Calculated properties

According to r²SCAN+rVV10, a surface Ta atom (bonded to H and 10 Ta; level with the adsorbate-free surface's top heavy atom; one of 2 alike) beside the adsorbed product of the step SiH4 → SiH3* + H* on adsorbate-free Ta(110) (adsorbed at an areal density of 0.81/nm²) (remark: the product may have lower forms) has a tantalum–hydrogen bond length of 1.98 Å, a shortest Ta-Ta bond distance of 2.76 Å and a max. Ta-Ta bond distance of 3.32 Å.
According to r²SCAN+rVV10, a surface Ta atom (bonded to H and 3 N, and to N and C of the adsorbate; level with the adsorbate-free surface's top heavy atom; one of 2 alike) beside reacted SiMe2(NMe2)2 (split into C4H12NSi (on Ta) and C2H6N (on Ta)) on bare θ-TaN(0001), ending in Ta (adsorbed at an areal density of 1.12/nm²) (remark: the surface is metastable, as it has a lower form; other products may be lower) has a tantalum–hydrogen bond length of 2.03 Å, a min. Ta-N bond distance of 2.23 Å, a length of the longest tantalum–nitrogen bond of 2.26 Å, a distance from surface Ta to the bonded N atom of the adsorbate of 2.34 Å and a distance from surface Ta to the bonded C atom of the adsorbate of 2.49 Å.